## BiNaSSe (#160)
SevenNet-0 (machine-learned potential) results
volume: 26.0 Å³/atom

## ordered In<sub>0.5</sub>Al<sub>0.5</sub>N(11-20) surface (#160), 6.6 Å thick film
LAK results
remark: doubtful: it includes the strain energy of another functional's geometry
surface energy: 1.52 J/m2

## CoO<sub>2</sub>Pt delafossite
DFT-PBEsol results
remark: doubtful
mean Fermi velocity: 5.871 10⁵ m/s

## Hf<sub>2</sub>O<sub>10</sub>STe (#26)
SevenNet-l3i5 (machine-learned potential) results
remark: doubtful: the cell and its end members may not have kept one structure
energy of mixing from HfSO5 and HfTeO5 in the Pnma structure: 31.13 meV/atom

## GaSb
DFT-r2SCAN results
volume: 28.8 Å³/atom

## Ag<sub>2</sub>Se(100) surface (#63), 6.8 Å thick film
MACE-MPA-0 (machine-learned potential) results
surface energy: 0.25 J/m2

## ordered PbS<sub>0.5</sub>Se<sub>0.5</sub>(110) surface (#123), 6.0 Å thick film
DFT (LDA) results
mean distance to the nearest neighbour: 2.691 Å
distance between the film's outermost nuclei: 2.919 Å
shortest distance between two atoms: 2.632 Å

## rock salt SbY(001) surface (#225), 12.4 Å thick film
revPBE results
remark: doubtful: it includes the strain energy of another functional's geometry
surface energy: 0.46 J/m2

## GeBiSbTe₄ (C2/m)
rev-vdW-DF2 results
lattice constant a: 27.62 Å
lattice constant b: 4.320 Å
lattice constant c: 7.494 Å
density: 6.816 g/cm³
mean distance to the nearest neighbour: 2.988 Å
β of the conventional cell: 95.24 °

## Cl<sub>6</sub>CsKSn(110) surface (#216), 11.1 Å thick film
PBE+D3(BJ) results
ionization energy: 7.29 eV

## TiSnSe4 (P2/m), Ga substituting for Sn, 1 in 4
PBE+D3(BJ) results
lattice constant a: 5.760 Å
lattice constant b: 3.625 Å
lattice constant c: 6.542 Å
mean distance from the doped site to its 6 nearest neighbours: 2.610 Å
change in volume per atom: -2.033 %

## ordered In<sub>1.5</sub>Ga<sub>0.5</sub>S<sub>3</sub> (#146), V<sub>S</sub>[0] center (site 1 of 2), 30-atom cell, chemical potentials of the pure elements
DFT-PBEsol results
remark: doubtful
formation energy: 1.61 eV

## Mg<sub>5</sub>O<sub>7</sub>Zn<sub>2</sub> (#166)
MACE-MPA-0 (machine-learned potential) results
bulk modulus: 155 GPa

## ordered In<sub>0.2</sub>Ga<sub>0.8</sub>Sb (#8), Zn<sub>Ga</sub> center (site 3 of 4), x_Zn = 8.33%
DFT-PBEsol results
lattice constant a: 14.47 Å
lattice constant b: 4.372 Å
lattice constant c: 10.67 Å
mean distance from the doped site to its 4 nearest neighbours: 2.601 Å
change in volume per atom: -0.895 %

## MgZn3S3Se (Cm), (010) surface, 5.8 Å film
PBE+D3 results
calculated band gap: 3.08 eV

## Ir<sub>2</sub>NiPtSi<sub>4</sub> (#6), Ir<sub>Pt</sub>[0] center, supercell of 32 atoms
DFT-PBE results
mean outward shift of the defect site's first shell of neighbours: -0.018 Å
largest shift of a host atom: 0.064 Å